DFT results

At the r²SCAN level, ZnBa₂O₃ (Immm) (+1% uniaxial strain along [100]) (remark: doubtful) shows a harmonic mean of the directional hole effective masses of 1.617 mₑ.

In experiments on VC0.5 (alloy, orthorhombic, Pbcn), the band gap is 0 eV (a metal, no gap). According to HSEsol, V₂C (P3̄m1) has a theoretical bandgap energy of 0.00 eV.

At the HSE level, Mn₅NiRh₄ (P3m1) shows a theoretical bandgap energy of 0.00 eV.

According to GLLB-SC, CaIrO3-type Al₂O₃ (Cmcm) (at 4.5 GPa) has a harmonic mean of the directional hole effective masses of 1.322 mₑ.

According to r²SCAN, IrPd₃Ge₄ (C2/m) (on the lattice of Co3IrGe4) has an average distance from each atom to its closest neighbor of 2.410 Å and a mean first-shell distance at the Pd site of 2.592 Å.

At the r2SCAN+D3(BJ) level, ordered Hf₃Zr₀.₅Ti₀.₅O (P4/mmm) shows a mean atomic volume of 17.6 Å^3/atom.

At the MACE-MPA-0+D3(BJ) (machine-learned potential) level, SrAg2SiO3Se (P1) shows a mean atomic volume of 17.2 Å^3/atom.

At the LDA level, CaGeTe₂ (Imma) (remark: doubtful: it includes the strain energy of another functional's geometry) shows a ΔEf of -0.87 eV atom⁻¹.

Experiment gives WTe2 (Pmn21) a formation enthalpy of -38 kJ/mol (single crystal, 298.15 K, fluorine combustion calorimetry). At the r2SCAN+rVV10 level, WTe₂ (P6₃mc) shows a ΔEf of 0.12 eV atom⁻¹.

At the HSE12s level, Al₄Cu₃Ru (P4/mmm) shows a softest optical mode frequency at q = 0 (negative if unstable) of 82.98 1/cm.

According to r²SCAN, SnGaLaCa (Amm2) has a B0 of 51 GPa.

According to GGA-PBEsol, NaLi2CrO4 (I-42m) has a density of electronic states g(E) within roughly 0.2 eV on either side of the Fermi level of 0.527 states/eV per atom, a spin polarization near EF of 100 % and a largest atomic spin magnetic moment of 0.905 μB.

At the r²SCAN level, CaB4O7 (Cmcm) (+3.6% biaxial strain in the (001) plane, other dimensions held) shows an average distance from each atom to its closest neighbor of 1.529 Å, a minimum first-shell distance around B of 1.398 Å and a longest center-to-vertex distance in the B coordination polyhedron of 1.814 Å.

At the r²SCAN level, Cu₂Pt₃Ba (P6/mmm) (+1.2% uniaxial strain along [0001]) shows a mean atomic volume of 18.1 Å^3/atom.

At the GGA-PBEsol level, NiAgRb₂F₆ (Fm3̄m) shows a mean atomic volume of 14.8 Å^3/atom.

According to GGA-PBEsol, BiAgBaTe₃ (P2₁/m) has a ΔEf of -0.71 eV atom⁻¹.

According to HSE, AlMnNb₆ (Pm3̄) has a density of electronic states g(E) within roughly 0.2 eV on either side of the Fermi level of 0.413 states/eV per atom, a G_VRH of 55.44 GPa, a Young's modulus (Voigt–Reuss–Hill average) of 151.8 GPa, a C11 of 368.4 GPa, a C12 of 106.0 GPa and a C44 of 28.40 GPa.

At the HSE level, Ti3HfCN3 (P4/mmm) (+1.5% uniaxial strain along [110]) shows a mean atomic volume of 10.2 Å^3/atom.

At the PET-OMAD-S (machine-learned potential) level, Rh₄TiMg₃ (P4/mmm) shows a G_VRH of 70.95 GPa, a Young's modulus (Voigt–Reuss–Hill average) of 182.3 GPa, a C11 of 248.0 GPa, a C12 of 88.03 GPa, a C13 of 98.80 GPa and a C33 of 207.0 GPa.

According to HSE, PtCoGeSi (P4mm) (remark: doubtful: a missing or small moment may come from starting with too little spin, or none) has a density of electronic states g(E) within roughly 0.2 eV on either side of the Fermi level of 0.332 states/eV per atom, an average electron speed at the Fermi level of 5.638 10⁵ m/s, a G_VRH of 68.46 GPa, a Young's modulus (Voigt–Reuss–Hill average) of 183.4 GPa, a C11 of 218.0 GPa and a C12 of 162.9 GPa.

At the GGA-PBEsol level, Cd₈AuAg₃Ti₄ (I4/mmm) shows a crystallographic density Dx of 9.100 g/cc, an average distance from each atom to its closest neighbor of 2.910 Å, an a-axis lattice constant of 8.336 Å, a unit-cell parameter c of 8.461 Å and an average distance from the Cd site to its 12 nearest neighbors of 2.963 Å.

According to GFN1-xTB (tight binding), Al₂Ga₂BP₅ (R3m) has a mean atomic volume of 20.0 Å^3/atom.

At the HSE level, Zn₂Rh₄TiGe (P4/mmm) (remark: without LO-TO splitting) shows an ω_max(Γ) of 296 1/cm.

At the r²SCAN level, Hg₂Pd₄Mg₃ (P3̄m1) shows a ΔEf of -0.48 eV atom⁻¹.